1. InGaZnO4 (amorphous, OH-terminated, rearranged) with Cl substituted for OH at an areal density of 6.9 nm⁻², 1.16 nm² cell: r²SCAN+rVV10 (remark: a rebuilt layer, which a real surface needn't reach; one patch of a glass that a learned potential made) mean Bader charge (added Cl bonded to 1 Ga and 1 In) -0.59 e, mean Cl-In bond length (added Cl bonded to 1 Ga and 1 In) 2.557 Å, mean Cl-Ga bond length (added Cl bonded to 1 Ga and 1 In) 2.284 Å
2. clean NiAl(110) surface after uptake of 17.3 F atoms/nm², 0.92 nm² cell: r²SCAN+rVV10 (remark: a rebuilt layer, which a real surface needn't reach) mean Bader charge per added fluorine atom bonded to 2 Al -0.92 e, mean bonded F-Al interatomic distance, added F attached to 2 Al 1.833 Å
3. initially clean Pt(111) after adsorption of 11.2 O atoms per nm², 0.80 nm² cell: r²SCAN+rVV10 (remark: a rebuilt layer, which a real surface needn't reach; r2SCAN+rVV10's magnetism here may be an artefact) mean Bader charge per added oxygen atom bonded to 3 Pt -0.77 e, mean bonded O-Pt interatomic distance, added O attached to 3 Pt 2.007 Å
4. a rearranged form of amorphous Al2O3 with OH, after adsorbing 3.6 HCl per nm², 1.11 nm² cell: r²SCAN+rVV10 (remark: a rebuilt layer, which a real surface needn't reach; one patch of a glass that a learned potential made) mean Bader charge per added hydrogen atom bonded to 1 O 0.62 e, mean bonded H-O interatomic distance, added H attached to 1 O 0.979 Å
5. initially clean AlN(10-10) with 4.3 adsorbed HCl molecules per nm², 0.93 nm² cell: r²SCAN+rVV10 mean Bader charge per added chlorine atom bonded to 1 Al -0.83 e, mean bonded Cl-Al interatomic distance, added Cl attached to 1 Al 2.141 Å
6. initially clean GaN(10-10) with 9.1 adsorbed HF molecules per nm², 0.99 nm² cell: r²SCAN+rVV10 (remark: a rebuilt layer, which a real surface needn't reach) mean Bader charge per added hydrogen atom bonded to 1 N 0.47 e, mean bonded H-N interatomic distance, added H attached to 1 N 1.029 Å
7. initially clean Ir(111) after adsorption of 1.3 S atoms per nm², 0.76 nm² cell: r²SCAN+rVV10 mean atoms-in-molecules (AIM) charge on added S attached to 3 Ir in an fcc hollow -0.25 e, d_avg(S–Ir) for fcc-hollow S adatoms each bound to 3 Ir 2.294 Å
8. initially bare rutile TiO2(110), after adsorbing 0.9 HCl per nm², 1.15 nm² cell: r²SCAN+rVV10 (remark: sensitive to the slab's thickness) mean Bader charge per added hydrogen atom bonded to 1 O 0.62 e, mean bonded H-O interatomic distance, added H attached to 1 O 0.971 Å